DFT results

step MoO2Br2* + Si* → MoO2Br* + SiBr* on Si-terminated Mo3Si(110) at a pre-existing Si coverage of 8.9 per nm², 1.35 nm² cell by harmonic transition-state theory on optB88-vdW//rev-vdW-DF2 (remark: the same calculation in rev-vdW-DF2 missed its lab check on clean surfaces' barriers; the surface itself rearranges; only an estimate, as no saddle converged; may be too fast, as any rise to the separated fragments isn't counted) => log10 of the forward rate constant in s⁻¹ (200 °C, per site at unit coverages) 11.2, log10 of the forward rate constant in s⁻¹ (300 °C, per site at unit coverages) 11.5, log10 of the forward rate constant in s⁻¹ (400 °C, per site at unit coverages) 11.6
reaction SiH2Cl2* → SiHCl2* + H* on Si-terminated MnP-type RhSi(011) (axes b < a < c) precovered with 4.4 CH2CHCH2 per nm², 1.58 nm² cell by harmonic transition-state theory on optB88-vdW//rev-vdW-DF2 (remark: the same calculation in rev-vdW-DF2 missed its lab check on clean surfaces' barriers; the layer rearranges into a higher form than its reference, and a lower one may exist; DFT didn't follow the whole path) => log10 of the forward rate constant in s⁻¹ (200 °C) -3.0, log10 of the forward rate constant in s⁻¹ (300 °C) -0.5, log10 of the forward rate constant in s⁻¹ (400 °C) 1.3, log10 of the backward rate constant in s⁻¹ (300 °C, per site at unit coverages) -0.3, log10 of the reaction probability per collision from the gas (300 °C, if the layer doesn't block it) -12.1
reaction Hf(N(CH3)2)Cp(NH)* → HfCp(NH)* + N(CH3)2* on Hf/N-terminated HfN(100) by harmonic transition-state theory on optB88-vdW//rev-vdW-DF2 (remark: the same calculation in rev-vdW-DF2 missed its lab check on barriers) => log10 of the forward rate constant in s⁻¹ (200 °C) -0.4, log10 of the forward rate constant in s⁻¹ (300 °C) 2.0, log10 of the forward rate constant in s⁻¹ (400 °C) 3.7, log10 of the backward rate constant in s⁻¹ (300 °C, per site at unit coverages) 6.0
elementary step SiH2Cl2* → SiHCl2* + H* on the Co/Si-terminated CoSi(100) surface precovered by 3.2 Me-amd nm⁻², 1.56 nm² cell, Me-amd: N,N'-dimethylacetamidinate by harmonic transition-state theory on RPBE//rev-vdW-DF2 (remark: it may split as it lands; the layer has a lower arrangement that the search missed; only an estimate, as no saddle converged; the reactant is unbound in this method, so this means little) => log10 of the forward rate constant in s⁻¹ (200 °C) -1.0, log10 of the forward rate constant in s⁻¹ (300 °C) 1.0, log10 of the forward rate constant in s⁻¹ (400 °C) 2.5
the reaction AlHF2* → AlHF* + F* on Ir(111) by harmonic transition-state theory on rev-vdW-DF2 (remark: this method missed its lab check on barriers; a bond is so stretched that an adsorbate may be little more than its pieces; no saddle was found on the path) => log10 of the forward rate constant in s⁻¹ (200 °C) 1.2, log10 of the forward rate constant in s⁻¹ (300 °C) 3.3, log10 of the forward rate constant in s⁻¹ (400 °C) 4.9
BF3(ads) → BF2(ads) + F(ads) on the Pt(111) surface by harmonic transition-state theory on RPBE//rev-vdW-DF2 (remark: the reactant is unbound in this method, so this means little) => log10 of the forward rate constant in s⁻¹ (200 °C) -6.0, log10 of the forward rate constant in s⁻¹ (300 °C) -3.0, log10 of the forward rate constant in s⁻¹ (400 °C) -0.8
the reaction RuF5* → RuF4* + F* on Ru/Si-terminated CsCl-type RuSi(110) precovered with 4.1 I per nm², 0.97 nm² cell by harmonic transition-state theory on r²SCAN+rVV10//rev-vdW-DF2 (remark: the same calculation in rev-vdW-DF2 missed its lab check on clean surfaces' barriers; the surface itself rearranges; an adsorbed state may be short-lived; it may split as it lands; the layer rearranges into a higher form than its reference, and a lower one may exist; no saddle, as the path falls straight to the products; may be too fast, as any rise to the separated fragments isn't counted) => log10 of the forward rate constant in s⁻¹ (200 °C) 12.2, log10 of the forward rate constant in s⁻¹ (300 °C) 12.3, log10 of the forward rate constant in s⁻¹ (400 °C) 12.4
RuOF4* → RuF4* + O* on Ru(0001) precovered with 15.7 Zn/nm², 1.02 nm² cell by harmonic transition-state theory on r²SCAN+rVV10//rev-vdW-DF2 (remark: the same calculation in rev-vdW-DF2 missed its lab check on clean surfaces' barriers; an adsorbed state may be short-lived; the barrier may be far too high, as the path may not begin at the reactant's lowest pose; may be too fast, as any rise to the separated fragments isn't counted) => log10 of the forward rate constant in s⁻¹ (200 °C) 8.5, log10 of the forward rate constant in s⁻¹ (300 °C) 9.0, log10 of the forward rate constant in s⁻¹ (400 °C) 9.4